DFT results

Calculations on Ni2Cu2Zn (space group No. 12) with DFT (r2SCAN) yield an interband ε2 (0.5 eV) of 44, an interband ε2 (0.75 eV) of 31, an interband ε2 (1 eV) of 26, an interband ε2 (1.25 eV) of 23, an interband ε2 (1.5 eV) of 23 and an interband ε2 (2 eV) of 17.

Calculations on YIrBN (space group No. 129) with DFT (r2SCAN) yield an interband ε2 (3 eV) of 8.9 and an interband ε2 (5 eV) of 7.7.

Calculations on HfFeCoSn (space group No. 216) with DFT (r2SCAN) yield an interband ε2 (3 eV) of 17 and an interband ε2 (5 eV) of 12.

With DFT (r2SCAN), we obtain for La3Mg3Ir2Pd (space group No. 189) an interband ε2 (3 eV) of 13 and an interband ε2 (5 eV) of 7.0.

With DFT (r2SCAN), we obtain for La2PtGa3 (space group No. 69) an interband ε2 (0.5 eV) of 62, an interband ε2 (0.75 eV) of 47, an interband ε2 (1 eV) of 32, an interband ε2 (1.25 eV) of 24, an interband ε2 (1.5 eV) of 18 and an interband ε2 (2 eV) of 11.

With DFT (r2SCAN), we obtain for Zr4PN2S (space group No. 187) an interband ε2 (0.5 eV) of 23, an interband ε2 (0.75 eV) of 18, an interband ε2 (1 eV) of 21, an interband ε2 (1.25 eV) of 24, an interband ε2 (1.5 eV) of 28 and an interband ε2 (2 eV) of 18.

Calculations on Y3Pt8In (space group No. 160) with DFT (r2SCAN) yield an interband ε2 (0.5 eV) of 67, an interband ε2 (0.75 eV) of 41, an interband ε2 (1 eV) of 26, an interband ε2 (1.25 eV) of 22, an interband ε2 (1.5 eV) of 24 and an interband ε2 (2 eV) of 28.

Calculations on WFeB4 (space group No. 187) with DFT (r2SCAN) yield an interband ε2 (3 eV) of 14 and an interband ε2 (5 eV) of 10.

Calculations on Sr2In5Sn4 (space group No. 12) with DFT (r2SCAN) yield an interband ε2 (3 eV) of 13 and an interband ε2 (5 eV) of 3.5.

Calculations on ScCo2Si3 (space group No. 12) with DFT (r2SCAN) yield an interband ε2 (0.5 eV) of 34, an interband ε2 (0.75 eV) of 26, an interband ε2 (1 eV) of 28, an interband ε2 (1.25 eV) of 27, an interband ε2 (1.5 eV) of 20 and an interband ε2 (2 eV) of 17.

Calculations on Cr3Rh (space group Pm-3n) with DFT (r2SCAN) yield an interband ε2 (0.5 eV) of 110, an interband ε2 (0.75 eV) of 63, an interband ε2 (1 eV) of 50, an interband ε2 (1.25 eV) of 34, an interband ε2 (1.5 eV) of 36 and an interband ε2 (2 eV) of 29.

Calculations on CaLa2YRu (space group No. 123) with DFT (r2SCAN) yield an interband ε2 (3 eV) of 12 and an interband ε2 (5 eV) of 3.5.

Calculations on Mg6HgPb2 (space group No. 189) with DFT (r2SCAN) yield an interband ε2 (0.5 eV) of 9.9, an interband ε2 (0.75 eV) of 10, an interband ε2 (1 eV) of 31, an interband ε2 (1.25 eV) of 33, an interband ε2 (1.5 eV) of 40 and an interband ε2 (2 eV) of 48.

With DFT (r2SCAN), we obtain for Ca3LaSi8 (space group No. 115) an interband ε2 (0.5 eV) of 47, an interband ε2 (0.75 eV) of 45, an interband ε2 (1 eV) of 36, an interband ε2 (1.25 eV) of 25, an interband ε2 (1.5 eV) of 21 and an interband ε2 (2 eV) of 14.

Calculations on cubic RhSi (space group No. 198) with DFT (r2SCAN) yield an interband ε2 (0.5 eV) of 3.8, an interband ε2 (0.75 eV) of 18, an interband ε2 (1 eV) of 43, an interband ε2 (1.25 eV) of 39, an interband ε2 (1.5 eV) of 16 and an interband ε2 (2 eV) of 9.4.

Calculations on Ba2YPd3Sb4 (space group No. 115) with r2SCAN+rVV10 yield an interband ε2 (3 eV) of 11 and an interband ε2 (5 eV) of 8.3.

With DFT (r2SCAN), we obtain for Sr2Pd2Cu15 (space group No. 166) an interband ε2 (3 eV) of 11 and an interband ε2 (5 eV) of 4.1.

Calculations on Ta4Nb5In (space group No. 123) with DFT (r2SCAN) yield an interband ε2 (3 eV) of 15 and an interband ε2 (5 eV) of 17.

Calculations on LiY4Se5 (space group No. 87) with DFT (r2SCAN) yield an interband ε2 (0.5 eV) of 11, an interband ε2 (0.75 eV) of 21, an interband ε2 (1 eV) of 17, an interband ε2 (1.25 eV) of 5.5, an interband ε2 (1.5 eV) of 2.7 and an interband ε2 (2 eV) of 1.4.

With DFT (r2SCAN), we obtain for La2Ni3PdGa4 (space group No. 115) an interband ε2 (3 eV) of 11 and an interband ε2 (5 eV) of 6.8.

Calculations on PdIn2 (space group No. 70) with DFT (r2SCAN) yield an interband ε2 (0.5 eV) of 92, an interband ε2 (0.75 eV) of 64, an interband ε2 (1 eV) of 50, an interband ε2 (1.25 eV) of 40, an interband ε2 (1.5 eV) of 28 and an interband ε2 (2 eV) of 19.

With DFT (r2SCAN), we obtain for Y4Ni3Rh (space group Pmm2) an interband ε2 (3 eV) of 12 and an interband ε2 (5 eV) of 5.2.

With DFT (r2SCAN), we obtain for Nb4RhPt3 (space group C2/m) an interband ε2 (0.5 eV) of 23, an interband ε2 (0.75 eV) of 17, an interband ε2 (1 eV) of 23, an interband ε2 (1.25 eV) of 30, an interband ε2 (1.5 eV) of 38 and an interband ε2 (2 eV) of 34.

Calculations on SrMg5Au3 (space group No. 63) with DFT (r2SCAN) yield an interband ε2 (0.5 eV) of 102, an interband ε2 (0.75 eV) of 55, an interband ε2 (1 eV) of 33, an interband ε2 (1.25 eV) of 24, an interband ε2 (1.5 eV) of 17 and an interband ε2 (2 eV) of 11.